Calculated properties

Formula & Space group & Case & Method & Result & measured \\
\hline
nickel (110) surface & - & 7.3 Å film & MEAM (force field) & specific surface energy 2.03 J m-2 & Ni (Fm-3m): mean surface energy = 2.28 J/m² \\
GaBP2 & P3m1 & (11-20) surface, 3.5 Å film & PBEsol & mean nearest-neighbour distance 1.972 Å; film thickness t from the outermost nuclear positions 2.440 Å; shortest nearest-neighbor distance 1.862 Å & - \\